formula & case & method & remark & result \\
\hline
amorphous MoO3 with 4.1 OH per nm² (a model of molybdenum's native oxide), carrying the product of Ru(chd)(CO)3 → Ru(chd)(CO)2* + CO & reaction Ru(chd)(CO)2* + H2 → Ru(chd)(CO)(H2)* + CO, 1.46 nm² cell & HSE06-D3(BJ)//r2SCAN+rVV10 & not checked against measurements; its electronic state is in doubt; one patch of a glass that a learned potential made; the precursor's own reaction is doubtful & reaction energy between isolated reactants and isolated products 1.17 eV \\
hydroxylated monoclinic HfO2(-111), with 2.3 terminal OH and 2.3 bridging OH per nm² & reaction O-[C3H9Si]* + Ru(EtCp)2 → O-Ru(EtCp)* + [C3H9Si]EtCp (Ru(EtCp)2 = bis(ethylcyclopentadienyl)ruthenium) at a full inhibitor layer of (dimethylamino)trimethylsilane (bound by SiMe3(NMe2) + H* → SiC3H9* + C2H7N; 3.1 per nm²), less one molecule per cell,, 1.31 nm² cell & r2SCAN+rVV10 & not checked against measurements; from a constrained structure, not a true saddle; the reference layer relaxed to a lower form & transition-state energy relative to the separated reactants 3.93 eV; energy barrier with respect to the adsorbed state 4.63 eV \\
bare TiN(100) & reaction [C6H5N]H* + LaCp3 → [C6H5N]La(C5H5)2* + CpH (LaCp3 = tris(cyclopentadienyl)lanthanum) at a full inhibitor layer of aniline (bound by aniline → C6H6N* + ½ H2; 4.5 per nm²), less one molecule per cell,, 1.78 nm² cell, gas at 10 Pa & transition-state theory on optB88-vdW//r2SCAN+rVV10 & not checked against measurements; from a constrained structure, not a true saddle; with estimated vibrations & log10(k/s⁻¹) from the adsorbed state at 250 °C -15.0 \\
methylated a-SiO$_{2}$ (SiOCH model) with 2.8 Si-CH$_{3}$ and 1.4 OH per nm² & (1,3-cyclohexadiene)(methylcyclopentadienyl)iridium adsorbed on a full inhibitor layer of (dimethylamino)trimethylsilane (bound by SiMe3(NMe2) + H* → SiC3H9* + C2H7N; 0.7 per nm²), 1.45 nm² supercell & transition-state theory on HSE06-D3(BJ)//r2SCAN+rVV10 & not checked against measurements; one patch of a glass that a learned potential made; the slab may have a lower form; with estimated vibrations & Arrhenius parameter E$_{a}$ of molecular desorption at 250 °C 0.67 eV; base-10 logarithm of the rate constant for desorption of the intact molecule in s⁻¹ at 150 °C 10.2; base-10 logarithm of the rate constant for desorption of the intact molecule in s⁻¹ at 250 °C 11.8; base-10 logarithm of the rate constant for desorption of the intact molecule in s⁻¹ at 350 °C 12.8 \\
clean (0001) surface of ruthenium & H2O adsorbed on a full inhibitor layer of (diethylamino)trimethylsilane (bound by SiMe3(NEt2) → SiC7H18N* + ½ H2; 1.9 per nm²), 1.57 nm² supercell, gas pressure 10 Pa & transition-state theory on optB88-vdW//r2SCAN+rVV10 & r2SCAN+rVV10 missed its lab check on layers' densities and losses; includes a rearrangement of the surface & log10 θ$_{mol}$,eq (fractional, non-reactive) at 250 °C -10.1 \\
bare Cu(111) & reaction HfCl4 → HfCl3* + Cl* at a full inhibitor layer of diethyl disulfide (bound by Et2S2 → 2 C2H5S*; 2.7 per nm²), 1.48 nm² cell, gas at 10 Pa & transition-state theory on rev-vdW-DF2//r2SCAN+rVV10 & not checked against measurements; an unconfirmed saddle; the inhibitors move aside, over an unknown barrier; the product can fall back, so it assumes a further step that takes 1 s; with estimated vibrations & log10 of net reaction events per site per second at 150 °C, disregarding competing reactions -11.4; log10 of net reaction events per site per second at 250 °C, disregarding competing reactions -11.6; log10 of net reaction events per site per second at 350 °C, disregarding competing reactions -11.6 \\
clean (110) surface of tungsten & reaction SiH2(NEt2)2 → SiH2(NEt2)* + NEt2* (SiH2(NEt2)2 = bis(diethylamino)silane) at a full inhibitor layer of butanethiol (bound by BuSH → C4H9S* + ½ H2; 6.1 per nm²), less one molecule per cell,, 1.48 nm² supercell, gas pressure 10 Pa & transition-state theory on optB88-vdW//r2SCAN+rVV10 & not checked against measurements; from a constrained structure, not a true saddle; the inhibitors move aside, over an unknown barrier; the reference layer relaxed to a lower form; the top may be a constrained point on the way into the layer; with estimated vibrations & log10(k/s⁻¹) from the adsorbed state at 250 °C -22.1 \\
amorphous Al2O3 with 7.2 OH per nm² & H2 adsorbed on a full inhibitor layer of 2,2,6,6-tetramethyl-3,5-heptanedione (enol) (bound by Hthd + OH* → C11H19O2* + H2O; 1.8 per nm²), 1.11 nm² cell, gas at 10 Pa & transition-state theory on r2SCAN+rVV10 & this method missed its lab check on layers' densities and losses; one patch of a glass that a learned potential made; the slab has a lower form & log10 θ$_{mol}$,eq (fractional, non-reactive) at 250 °C -8.2 \\
(2×1)-O/Mo(110) with 1/2 ML of O at 3-fold sites & reaction MoO2Cl2 → MoO2Cl* + Cl* at a full inhibitor layer of aniline (bound by aniline → C6H6N* + ½ H2; 3.9 per nm²), less one molecule per cell,, 1.82 nm² supercell & optB88-vdW//r2SCAN+rVV10 & not checked against measurements; the inhibitors move aside, over an unknown barrier & ΔE$_{rxn}$ (separated reactants → adsorbed products) -1.20 eV \\